We ran SevenNet-0 (machine-learned potential) on Ca2Co3Zn (space group R-3m, no. 166) and found that its E_f is 0.0 eV/atom.
When Ba3Ga4Si2 (space group C2/m, no. 12) is calculated with SevenNet-l3i5 (machine-learned potential), the E_f is -0.5 eV/atom.
When GaAl4P4As (space group I-4, no. 82) is calculated with PBEsol+D3(BJ), the E_f is -0.4 eV/atom.
We ran DFT-PBEsol on Pb3SnTe3S (space group Cm, no. 8) and found that its E_f is -0.4 eV/atom.
We ran DFT-PBEsol on Ba2UCoS6 (space group Fm-3m, no. 225) and found that its E_f is -1.4 eV/atom.
We ran r²SCAN-L on InGa6As7 (space group R3m, no. 160) (remark: doubtful: it includes the strain energy of another functional's geometry) and found that its E_f is -0.4 eV/atom.
When Hf4ZrSe5Te5 (space group P3m1, no. 156) is calculated with r²SCAN+rVV10, the E_f is -1.3 eV/atom.
We ran DFT-PBEsol on La2ScInN (space group P4/mmm, no. 123) and found that its E_f is -1.0 eV/atom.
When WGe (space group P4/nmm, no. 129) is calculated with rVV10, the E_f is 0.1 eV/atom.
When BaCdGeS4 (space group P21/m, no. 11) is calculated with DFT-PBEsol, the E_f is -1.0 eV/atom.
When C4H6N6Se3 (space group C2/c, no. 15) is calculated with rVV10, the E_f is 0.0 eV/atom.
We ran hybrid DFT (HSE06) on Mo5Pt4Mn (space group P4/mmm, no. 123) and found that its E_f is 0.0 eV/atom.
We ran MACE-MPA-0 (machine-learned potential) on WIrCoCu (space group F-43m, no. 216) and found that its E_f is 0.1 eV/atom.
When BaNiGe2 (space group R-3m, no. 166) is calculated with optB88-vdW (remark: doubtful: it includes the strain energy of another functional's geometry), the E_f is -0.5 eV/atom.
We ran PET-MAD-S 1.6 (machine-learned potential) on AgSnBi2Te4 (space group P2/m, no. 10) and found that its E_f is -0.2 eV/atom.
When Ta3WAs4 (space group Cm) is calculated with MACE-MPA-0 (machine-learned potential), the E_f is -0.3 eV/atom.
We ran PET-OMAD-S+D3(BJ) (machine-learned potential) on In5Ga3Te8 (space group P3m1, no. 156) and found that its E_f is -0.2 eV/atom.
We ran DFT (r2SCAN) on RuPtNi4Si6 (space group Pmm2) and found that its E_f is -0.5 eV/atom.
We ran optPBE-vdW on Au2In (space group Pnma, no. 62) (remark: doubtful: it includes the strain energy of another functional's geometry) and found that its E_f is -0.1 eV/atom.
We ran DFT (r2SCAN) on MgInCl5 (space group Immm, no. 71) and found that its E_f is -1.5 eV/atom.
Measurements on Zr2Si (I4/mcm) find a formation enthalpy of -49.8 kcal/mol (298 K). When Zr2Si (space group P63/mmc, no. 194) is calculated with r²SCAN+D3(BJ), the E_f is -0.7 eV/atom.
When NaLa2TlTe4 (space group P2/m, no. 10) is calculated with DFT (r2SCAN), the E_f is -1.5 eV/atom.
When Cs2TlBiCl6 (space group Fm-3m, no. 225) is calculated with hybrid DFT (HSE06), the E_f is -1.5 eV/atom.
We ran DFT (r2SCAN) on SnReS4 (space group P2/m, no. 10) (remark: doubtful: it includes the strain energy of another functional's geometry) and found that its E_f is -0.3 eV/atom.
When Nb3CrAl2C2 (space group P3m1, no. 156) is calculated with AM05 (remark: doubtful: it includes the strain energy of another functional's geometry), the E_f is -0.5 eV/atom.
We ran DFT-PBEsol on WRuCo4 (space group F-43m) and found that its E_f is 0.0 eV/atom.
When AgCuBr6 (space group P312, no. 149) is calculated with PET-MAD-S 1.6 (machine-learned potential), the E_f is -0.2 eV/atom.
We ran rMS-RPBEl on Si3C4 (space group C2/m, no. 12) (remark: doubtful: it includes the strain energy of another functional's geometry) and found that its E_f is 0.1 eV/atom.
We ran PET-MAD-S 1.6 (machine-learned potential) on Hf4MoN4 (space group I4/m, no. 87) and found that its E_f is -1.6 eV/atom.
When VNi2Ga (space group P21/m, no. 11) is calculated with DFT-PBEsol, the E_f is -0.3 eV/atom.
We ran DFT (r2SCAN) on La2AgN2O (space group C2/m, no. 12) (remark: doubtful: it includes the strain energy of another functional's geometry) and found that its E_f is -1.4 eV/atom.
When Ag2ZnAsSeS3 (space group Cm, no. 8) (Cm configuration, 50% heteroatomic pairs) is calculated with DFT (r2SCAN), the E_f is -0.3 eV/atom.